{"compound": "excess sulfur atom in a-TiSi", "system": "energetically preferred site, mean of the cells", "method": "r2SCAN meta-GGA", "remark": "a most stable site has a host atom moved to another place, and a lower one may have been missed; a learned potential made the glass", "distance from S to the nearest host atom [Å]": 2.34, "coordination number of S": 6}